the reaction CH3OH* → CH3O* + H* on Ru(10-15) precovered with 1.2 dmbd per nm², 1.69 nm² cell, dmbd: 2,3-dimethylbutadiene | r2SCAN+rVV10//rev-vdW-DF2 (remark: the same calculation in rev-vdW-DF2 missed its lab check on clean surfaces' barriers; the clean surface's cell may differ in width) | change in transition-state energy from the clean surface, with both energies relative to the gas 0.12 eV
(CH3)2NNH2* dissociation to CH3N(CH2)NH2* and H* on the Mo(110) surface at a Cp precoverage of 2.3 nm⁻², slab cell with a surface area of 1.75 nm² | optB88-vdW//rev-vdW-DF2 (remark: the same calculation in rev-vdW-DF2 missed its lab check on clean surfaces' barriers; the clean surface's cell may differ in width) | change in transition-state energy from the clean surface, with both energies relative to the gas 0.56 eV
reaction Ir(EtCp)(cod)* + O* → Ir(cyclo[C(CHCH3)CHCHCHCH])(cod)* + OH* on Ir(211) precovered with 7.7 O per nm², 1.82 nm² cell, cod: 1,5-cyclooctadiene | rev-vdW-DF2 (remark: this method missed its lab check on clean surfaces' barriers; the clean surface was searched harder than the layer; it binds differently on the clean surface; the clean surface's cell may differ in width) | change in transition-state energy from the clean surface, with both energies relative to the gas 2.30 eV
RhCl(PF3)2* + B* → Rh(PF3)2* + BCl* over Rh(211) at an B precoverage of 11.2 per nm², slab cell with a surface area of 1.78 nm² | r2SCAN+rVV10//rev-vdW-DF2 (remark: the same calculation in rev-vdW-DF2 missed its lab check on clean surfaces' barriers; the clean surface was searched harder than the layer; the slab's lower magnetic state isn't used; the clean surface's cell may differ in width) | change in transition-state energy from the clean surface, with both energies relative to the gas 0.75 eV
decomposition of Si3H8* to SiH3SiH2* + SiH3* on acac-covered Ni/Si-terminated NiSi(111) at 1.9 acac/nm², 1.54 nm² cell, acac: acetylacetonate | r2SCAN+rVV10//rev-vdW-DF2 (remark: the same calculation in rev-vdW-DF2 missed its lab check on clean surfaces' barriers; the surface itself rearranges; only an estimate, as no saddle converged; the clean surface's cell may differ in width) | change in transition-state energy from the clean surface, with both energies relative to the gas 0.17 eV